First-principles data

| Formula | Space group | System | Method | Remark | Result |
|---|---|---|---|---|---|
| La3BiS2 | P-3m1 | (11-20) surface, 6.4 Å film | HSE06 | - | density of states within about 0.2 eV of the Fermi level 0.345 states/eV per atom |
| ordered Mg₀.₂₅Zn₀.₇₅Se | P4̄3m, no. 215 | tellurium dopant on a selenium site, 1 of 16 replaced | r²SCAN+D3(BJ)-ATM | - | substitution energy 0.8 eV |
| Y₆Zn₅Sn | Immm, no. 71 | - | r2SCAN | - | density of states within about 0.4 eV of the Fermi level 0.656 states/eV per atom |
| Sr₂Ru₃O₈ | C2/m, no. 12 | (110) face, film thickness 10.8 Å | HISS | doubtful: this k-mesh is coarse for a metal | ionization energy 5.4 eV |
| Hf₂Zr₃N₄ | P3̄m1, no. 164 | (101̄0) face, film thickness 11.1 Å | HISS | - | density of states within about 0.2 eV of the Fermi level 0.373 states/eV per atom |
| RuPtNi2Si8 | P-1 | - | PBEsol | - | density of states within about 0.4 eV of the Fermi level 0.257 states/eV per atom |
| Au₆ZnGa | C2/m, no. 12 | neutral zinc vacancy, 32-atom cell, μi = μi(pure element) | PBEsol | - | formation energy 0.5 eV |
| U₂BiN₂ | I4/mmm, no. 139 | (101) face, film thickness 11.0 Å | r2SCAN | doubtful: the smearing may have much effect on the result | work function 2.7 eV |
| Mn₆In₃GaAl₂ | Cm, no. 8 | - | MACE-MPA-0 (machine-learned potential) | doubtful: it relaxed to a cell whose proportions differ from the given one's by over 8% | transverse speed of sound in a polycrystal 2.204 km/s; elastic Debye temperature 295.3 K |
| RaAg₂SnS₄ | I222, no. 23 | neutral sulfur vacancy, 32-atom host supercell | r2SCAN | - | mean outward shift of the defect site's first shell of neighbours -0.396 Å; largest shift of a host atom 0.508 Å |
| HfSnS4 | Imma | - | PBEsol | - | computed widest gap near the Fermi level 0.347 eV; computed gap between filled and empty levels 0.347 eV |
| La₂Ta₂O₅Se₂ | I4/mmm, no. 139 | - | SOGGA | - | density of states within about 0.4 eV of the Fermi level 0.344 states/eV per atom |
| NbCuAl | I4mm, no. 107 | (110) face, film thickness 4.1 Å | HSE06 | - | density of states within about 0.2 eV of the Fermi level 0.501 states/eV per atom |
| Ca₃Mg₄ | P6₃/m, no. 176 | - | PBEsol | - | density of states within about 0.4 eV of the Fermi level 0.814 states/eV per atom |
| Zr₄NiZn₃ | P4/mmm, no. 123 | (110) face, film thickness 9.2 Å | HISS | - | work function 4.2 eV |
| YAu2Al4Si | P4/nmm | Cu substituting for Au (5-fold site), 1 in 8 | r2SCAN | - | lattice constant a 5.922 Å; lattice constant c 8.315 Å; mean distance from the doped site to its 5 nearest neighbours 2.445 Å; change in volume per atom -1.074 % |
| Sr₃Mg₉Zn₂ | Immm, no. 71 | neutral strontium vacancy (17-fold site), 42-atom host supercell | r2SCAN | - | mean outward shift of the defect site's first shell of neighbours -0.127 Å; largest shift of a host atom 1.181 Å |
| YScPt | P-62m | (10-10) surface, 12.2 Å film | r²SCAN+SOC | doubtful: it includes the strain energy of another functional's geometry | surface energy 1.3 J/m2 |
| InMnF₃ | C2/m, no. 12 | (100) face, film thickness 21.6 Å | HISS | not the ground state | electron affinity 2.6 eV |
| ordered Ba₀.₅Sr₀.₅Ni₂Zn₃ | Amm2, no. 38 | - | PBEsol | - | formation energy -0.2 eV/atom |
| FeCoNi | Pnma, no. 62 | - | optPBE-vdW | - | density of states within about 0.4 eV of the Fermi level 1.324 states/eV per atom; spin polarisation near the Fermi level -23.05 %; largest spin moment on one atom 2.426 μB |
| AuAl | P6̄m2, no. 187 | - | PBEsol+D3(BJ) | - | density of states within about 0.4 eV of the Fermi level 0.279 states/eV per atom |
| Ba₂IrNiZn₆ | R3̄m, no. 166 | (112̄0) face, film thickness 13.2 Å | r²SCAN+rVV10 | doubtful: it includes the strain energy of another functional's geometry | surface energy 1.1 J/m2 |
| Fe₃Si (triiron silicide) | Fm3̄m, no. 225 | chromium dopant on a silicon site, 1 of 8 replaced | vdW-DF2 | doubtful | substitution energy 0.8 eV |
| YTi2Co2 | I4/mmm | (100) surface, 16.4 Å film | r2SCAN | - | mean distance to the nearest neighbour 2.435 Å; distance between the film's outermost nuclei 14.34 Å; shortest distance between two atoms 2.207 Å |
| HfVGaN | P3̄m1, no. 164 | neutral nitrogen vacancy (next to 6 V), 32-atom host supercell | r2SCAN | - | mean outward shift of the defect site's first shell of neighbours -0.028 Å; largest shift of a host atom 0.032 Å |
| Ti2Cr2C3 | C2/m | (001) surface, 14.4 Å film | PBEsol | - | surface energy 2.5 J/m2 |
| Ti₃Se₄ | P6₃/m, no. 176 | gallium dopant on a titanium site, 5.56% Ga-doped | GFN1-xTB (tight binding) | doubtful: it relaxed to a cell whose proportions differ from the given one's by over 8% | density of states within about 0.4 eV of the Fermi level 2.673 states/eV per atom |
| Zr₂TiMo₃N₆ | P312, no. 149 | neutral zirconium vacancy (site 1 of 2), 36-atom host supercell | HISS | - | density of states within about 0.4 eV of the Fermi level 0.275 states/eV per atom |
| Zr₄TiMn₇V₄ | I4mm, no. 107 | - | MACE-MPA-0 (machine-learned potential) | - | formation energy -0.1 eV/atom |
| Cs2IrCl4Br2 | I4/mmm | (100) surface, 11.1 Å film | r2SCAN | - | work function 6.2 eV |
| Pt5Pd3 | P4/mmm | (110) surface, 3.9 Å film | EAM (force field) | - | surface energy 2.2 J/m2 |